Computed values

Ag₃K₃P₂ (space group #166) by r2SCAN+rVV10 → enthalpy of formation -0.39 eV per atom
Nb2In7C (space group R3m) by DFT-r2SCAN → mean atomic volume 22.0 A^3/atom
AcBiTe (space group #139) by DFT-r2SCAN → magnetization M 0.00 Bohr magnetons per atom
BiIrZr (space group #216) by DFT-HSE06 → theoretical minimum direct band gap 0.91 eV
F₅IPb₂Sn (space group #8) by r2SCAN+rVV10 → mass per unit volume 7.26 g/cm3, decomposition energy (negative if stable) -10 meV per atom, atomisation energy per atom 3.99 eV per atom
monoclinic SiAs (space group C2/m) by r2SCAN+rVV10 → static εr 10.1
sodium trifluoroberyllate (space group #2) by r2SCAN+rVV10 (remark: without LO-TO splitting) → top zone-centre optical mode 969 1/cm
beta-calcium borohydride (space group #84) by at 0 K, the Pockels tensor → maximum clamped Pockels coefficient r^S 0.00 pm/V, maximum clamped n³r/ε (ε along the applied field) 0.00 pm/V, clamped n³r along the optimal direction 0.0 pm/V
F₇Zn₃ (space group #65) by r2SCAN+rVV10, from the optical spectrum → ħω_p (Drude) 2.29 eV
BLiO₅U (space group #1) by r2SCAN+rVV10 (remark: without LO-TO splitting) → top zone-centre optical mode 1342 1/cm
BiCdIO₅ (space group #39) by r2SCAN+D4 → mean atomic volume 17.6 A^3/atom
AsBiF₆ (space group #146) by a switching path → ideal polarisation reversal field 29.1 MV/cm
Au₃NbSe₄ (space group #215) by DFT-r2SCAN → magnetization M 0.00 Bohr magnetons per atom
Ba₂O₆PY (space group #225) by r2SCAN+rVV10 → magnetization M 0.00 Bohr magnetons per atom
AgBr₃Li₂ (space group #164) by DFT-r2SCAN → theoretical minimum direct band gap 3.46 eV
CaCs₄F₁₂Mg₃ (space group #166) by DFT-r2SCAN → enthalpy of formation -3.58 eV per atom
BCsS₂ (space group #140) by r2SCAN+rVV10 → magnetization M 0.00 Bohr magnetons per atom
Ge₂PtY (space group #71) by DFT-r2SCAN → root-mean-square band velocity at EF 5.60 10⁵ m/s
O₇Sm₃Ta (space group #40) by DFT-HSE06 (remark: 4f levels left out) → theoretical minimum direct band gap 5.44 eV
SiSnY (space group #63) by DFT-r2SCAN → mass per unit volume 5.60 g/cm3, decomposition energy (negative if stable) 41 meV per atom, atomisation energy per atom 4.62 eV per atom, DOS at the Fermi level 0.40 per eV per atom
BaHInPb (space group #156) by DFT-HSE06 → magnetization M 0.00 Bohr magnetons per atom
AlAsBe₄Se₄ (space group #160) by r2SCAN+rVV10 → mass per unit volume 4.11 g/cm3, atomisation energy per atom 4.14 eV per atom
wolframite indium tantalate by DFT-HSE06 → enthalpy of formation -2.45 eV per atom
MgPd₂Pr (space group #225) by DFT-r2SCAN → mass per unit volume 7.62 g/cm3, decomposition energy (negative if stable) 110 meV per atom, DOS at the Fermi level 0.54 per eV per atom
Bi₄Se₇Sn (space group #164) by r2SCAN+rVV10 → mass per unit volume 7.27 g/cm3, decomposition energy (negative if stable) 6 meV per atom, atomisation energy per atom 3.15 eV per atom; vs measured: Bi4Se7Sn (trigonal): density = 7.324 g/cm³ (calculated from X-ray cell)
SbSnTi (space group #70) by DFT-r2SCAN → α_sol (flat surface) 43 %, plasmonic figure of merit −ε′/ε″ at 633 nm 0.00, reflectance at 633 nm 53 %, daylight transmittance at a film thickness of 10 nm 19 %, 633 nm reflectivity contrast between light polarizations 9 points, avg. imaginary dielectric constant from band-to-band transitions (800–2500 nm) 38.0
F₂FeOTl (space group #123) by DFT-r2SCAN → mass per unit volume 7.69 g/cm3, decomposition energy (negative if stable) 121 meV per atom, atomisation energy per atom 4.20 eV per atom
B₂BaO₆Si (space group #148) by DFT-r2SCAN → theoretical minimum direct band gap 5.54 eV
AgFO₂Ti (space group #46) by optB86b-vdW → magnetization M 0.00 Bohr magnetons per atom
trigonal yttrium oxysulphide by DFT-r2SCAN → electron density-of-states effective mass 1.10 m0, lightest principal electron mass 0.64 m0, m*e along the heaviest axis 0.87 m0, interband spacing to the next-higher band at the electron band edge 2.36 eV, hole density-of-states effective mass 3.11 m0, lowest hole effective mass in any crystal direction 0.80 m0
MgO₆Sn₂Sr (space group #146) by a calculation of effective masses (r2SCAN on HSE06's structure, without spin-orbit coupling) → lowest hole effective mass in any crystal direction 3.70 m0, highest hole effective mass in any crystal direction 9.06 m0, energy separation to the next band at the valence band maximum 0.30 eV, minimum interband spacing to the next-higher band over near-edge electron states 3.58 eV, smallest separation ΔE_min to the next band for near-edge hole states 0.06 eV
NaCaCu2O4 (space group Amm2) by r2SCAN+rVV10 → minimum plasma frequency over polarization directions 0.52 eV, α_sol (flat surface) 68 %, plasmonic figure of merit −ε′/ε″ at 633 nm 0.00, reflectance at 633 nm 29 %